Relaxed structures from a DFT study of Ni at the (10-13)[1-210] symmetric tilt grain boundary in hcp Ru

They can include metastable forms and reference structures, such as a clean host or a free molecule. Learned potentials proposed many of the starting structures, and made any amorphous part.

A bicrystal and its third vector (NiRu131), relaxed in r2SCAN:
132
Lattice="8.1123 0 0 4.0562 8.2173 -0.0026 -0.0001 -0.0084 26.9346" pbc="T T T"
Ru 7.436 3.55 -0.003
Ru 2.028 3.55 -0.001
Ru 4.731 3.55 -0.001
Ru 4.732 7.323 -0.001
Ru 7.436 7.32 0.001
Ru 10.14 7.323 -0.001
Ru 2.028 1.071 1.258
Ru 4.732 1.071 1.258
Ru 7.436 1.071 1.259
Ru 3.38 5.484 1.338
Ru 6.085 5.486 1.334
Ru 8.787 5.486 1.334
Ru 3.38 3.082 2.324
Ru 6.084 3.081 2.326
Ru 8.788 3.081 2.326
Ru 4.732 7.542 2.619
Ru 7.436 7.542 2.62
Ru 10.14 7.542 2.619
Ru 4.732 5.102 3.574
Ru 7.436 5.099 3.578
Ru 10.14 5.102 3.574
Ru 2.029 1.349 3.841
Ru 4.731 1.349 3.841
Ru 7.436 1.345 3.843
Ru 6.084 7.104 4.821
Ru 8.788 7.104 4.821
Ru 11.492 7.103 4.821
Ru 3.38 3.331 5.013
Ru 6.084 3.34 5.001
Ru 8.788 3.34 5.001
Ru 0.676 0.891 6.038
Ru 3.38 0.889 6.035
Ru 6.084 0.891 6.038
Ru 4.733 5.332 6.229
Ru 7.436 5.329 6.234
Ru 10.139 5.332 6.229
Ru 7.436 2.887 7.247
Ru 2.026 2.896 7.25
Ru 4.734 2.896 7.25
Ru 6.087 7.329 7.443
Ru 8.785 7.329 7.443
Ru 11.492 7.325 7.449
Ru 3.38 4.879 8.479
Ru 6.086 4.886 8.477
Ru 8.786 4.886 8.477
Ru 0.676 1.119 8.659
Ru 3.38 1.115 8.662
Ru 6.084 1.119 8.659
Ru 4.737 6.875 9.635
Ru 10.135 6.875 9.635
Ru 7.436 6.891 9.659
Ru 2.02 3.13 9.9
Ru 4.74 3.13 9.9
Ru 7.436 3.117 9.903
Ru 2.034 0.675 10.849
Ru 4.726 0.675 10.849
Ru 7.436 0.676 10.857
Ru 3.38 5.129 11.147
Ru 6.088 5.145 11.152
Ru 8.785 5.145 11.152
Ru 3.38 2.714 12.14
Ru 6.086 2.733 12.137
Ru 8.786 2.733 12.137
Ru 4.718 7.141 12.211
Ni 7.436 7.13 12.195
Ru 10.154 7.141 12.211
Ru 2.035 0.872 13.46
Ru 4.725 0.872 13.46
Ru 7.436 0.895 13.467
Ru 4.731 4.661 13.465
Ru 7.436 4.668 13.48
Ru 10.142 4.661 13.465
Ru 4.726 7.134 14.72
Ru 7.436 7.14 14.686
Ru 10.146 7.134 14.72
Ru 3.38 2.709 14.792
Ru 6.079 2.714 14.785
Ru 8.793 2.714 14.785
Ru 3.38 5.116 15.785
Ru 6.083 5.123 15.781
Ru 8.789 5.123 15.781
Ru 2.029 0.659 16.072
Ru 4.732 0.66 16.072
Ru 7.436 0.666 16.081
Ru 2.027 3.103 17.034
Ru 4.733 3.103 17.034
Ru 7.436 3.105 17.031
Ru 4.73 6.859 17.3
Ru 7.436 6.859 17.274
Ru 10.142 6.859 17.3
Ru 0.678 1.1 18.276
Ru 3.38 1.102 18.273
Ru 6.082 1.1 18.276
Ru 3.38 4.867 18.463
Ru 6.086 4.867 18.456
Ru 8.786 4.867 18.456
Ru 6.087 7.309 19.485
Ru 8.785 7.309 19.485
Ru 11.492 7.31 19.49
Ru 2.028 2.874 19.687
Ru 4.732 2.874 19.687
Ru 7.436 2.873 19.687
Ru 4.733 5.315 20.705
Ru 7.436 5.314 20.703
Ru 10.139 5.315 20.705
Ru 0.676 0.877 20.902
Ru 3.38 0.878 20.9
Ru 6.084 0.877 20.902
Ru 3.38 3.323 21.933
Ru 6.085 3.321 21.932
Ru 8.787 3.321 21.932
Ru 6.084 7.086 22.113
Ru 8.788 7.086 22.113
Ru 11.492 7.087 22.115
Ru 2.028 1.327 23.093
Ru 4.732 1.327 23.093
Ru 7.436 1.328 23.093
Ru 4.733 5.082 23.357
Ru 7.436 5.083 23.358
Ru 10.139 5.082 23.357
Ru 4.732 7.525 24.315
Ru 7.436 7.525 24.314
Ru 10.14 7.525 24.315
Ru 3.38 3.064 24.608
Ru 6.084 3.065 24.61
Ru 8.788 3.065 24.61
Ru 3.38 5.468 25.602
Ru 6.083 5.469 25.603
Ru 8.789 5.469 25.603
Ru 2.028 1.054 25.678
Ru 4.731 1.054 25.678
Ru 7.436 1.053 25.676

A bicrystal and its third vector (NiRu87), relaxed in r2SCAN:
88
Lattice="5.4082 0 -0.0001 1.352 8.2173 -0.0038 -0.0004 -0.0122 26.9191" pbc="T T T"
Ru 2.028 3.549 0.001
Ru 4.731 3.549 0.002
Ru 2.03 7.322 0.003
Ru 4.733 7.322 0.003
Ru 2.029 1.071 1.259
Ru 4.733 1.073 1.259
Ru 3.38 5.484 1.339
Ru 6.085 5.486 1.334
Ru 0.677 3.083 2.328
Ru 3.38 3.083 2.327
Ru 2.027 7.542 2.621
Ru 4.733 7.542 2.622
Ru 2.029 5.101 3.576
Ru 4.733 5.101 3.575
Ru 2.028 1.348 3.843
Ru 4.733 1.348 3.844
Ru 3.38 7.102 4.821
Ru 6.086 7.105 4.821
Ru 0.677 3.341 5.001
Ru 3.38 3.333 5.013
Ru 0.678 0.888 6.045
Ru 3.38 0.89 6.037
Ru 2.028 5.332 6.232
Ru 4.732 5.33 6.231
Ru 4.733 2.89 7.249
Ru 2.029 2.896 7.256
Ru 3.381 7.326 7.444
Ru 6.083 7.328 7.446
Ru 3.385 4.88 8.484
Ru 6.081 4.888 8.475
Ru 0.674 1.119 8.663
Ru 3.382 1.117 8.663
Ru 2.03 6.875 9.634
Ru 4.73 6.891 9.655
Ru 2.024 3.142 9.909
Ru 4.735 3.114 9.894
Ru 4.719 0.666 10.848
Ru 2.043 0.68 10.851
Ru 6.08 5.139 11.148
Ru 3.385 5.139 11.152
Ru 0.673 2.73 12.135
Ru 3.38 2.715 12.138
Ru 2.031 7.144 12.205
Ni 4.731 7.122 12.192
Ru 2.024 4.66 13.449
Ru 2.033 0.872 13.456
Ru 4.723 0.87 13.454
Ru 4.736 4.662 13.476
Ru 2.025 7.129 14.709
Ru 4.731 7.126 14.684
Ru 0.676 2.696 14.769
Ru 3.378 2.707 14.781
Ru 3.378 5.112 15.771
Ru 6.084 5.114 15.774
Ru 2.031 0.653 16.065
Ru 4.727 0.656 16.063
Ru 2.027 3.096 17.02
Ru 4.73 3.098 17.023
Ru 2.028 6.854 17.289
Ru 4.731 6.853 17.267
Ru 0.674 1.092 18.259
Ru 3.379 1.095 18.263
Ru 3.382 4.861 18.45
Ru 6.081 4.859 18.446
Ru 3.383 7.301 19.475
Ru 6.08 7.301 19.476
Ru 2.028 2.866 19.675
Ru 4.732 2.867 19.675
Ru 2.027 5.308 20.692
Ru 4.732 5.308 20.695
Ru 0.675 0.87 20.888
Ru 3.381 0.87 20.888
Ru 0.675 3.314 21.92
Ru 3.38 3.315 21.921
Ru 3.38 7.079 22.104
Ru 6.085 7.078 22.103
Ru 2.028 1.318 23.079
Ru 4.732 1.32 23.081
Ru 2.027 5.074 23.345
Ru 4.733 5.074 23.346
Ru 2.028 7.516 24.302
Ru 4.732 7.517 24.303
Ru 0.677 3.059 24.595
Ru 3.38 3.059 24.596
Ru 3.38 5.461 25.591
Ru 6.084 5.462 25.591
Ru 2.028 1.048 25.665
Ru 4.733 1.048 25.667

A bicrystal and its third vector (NiRu43), relaxed in r2SCAN:
44
Lattice="2.7041 0 0 -1.3521 8.2173 -0.0098 0 -0.032 26.8703" pbc="T T T"
Ru 2.028 3.551 -0.001
Ru -0.676 7.326 0.003
Ru 2.029 1.077 1.26
Ru 0.677 5.489 1.339
Ru 0.677 3.087 2.329
Ru -0.676 7.547 2.623
Ru -0.676 5.107 3.573
Ru 2.029 1.356 3.842
Ru 0.676 7.109 4.824
Ru 0.676 3.342 5.009
Ru 0.677 0.889 6.045
Ru -0.676 5.335 6.231
Ru 2.028 2.9 7.254
Ru 0.677 7.333 7.445
Ru 0.676 4.888 8.48
Ru 0.676 1.121 8.66
Ru -0.676 6.893 9.661
Ru 2.028 3.138 9.901
Ru 2.029 0.67 10.826
Ru 0.676 5.143 11.144
Ru 0.676 2.712 12.117
Ni -0.675 7.109 12.166
Ru 2.028 0.816 13.412
Ru -0.676 4.639 13.44
Ru -0.676 7.096 14.639
Ru 0.676 2.65 14.731
Ru 0.676 5.069 15.73
Ru 2.028 0.615 16.018
Ru 2.028 3.058 16.976
Ru -0.676 6.815 17.22
Ru 0.676 1.055 18.213
Ru 0.676 4.823 18.402
Ru 0.676 7.262 19.424
Ru 2.029 2.829 19.627
Ru -0.676 5.271 20.648
Ru 0.676 0.833 20.84
Ru 0.677 3.278 21.873
Ru 0.676 7.041 22.054
Ru 2.028 1.281 23.031
Ru -0.676 5.037 23.298
Ru -0.676 7.481 24.253
Ru 0.676 3.022 24.547
Ru 0.676 5.424 25.545
Ru 2.028 1.01 25.618
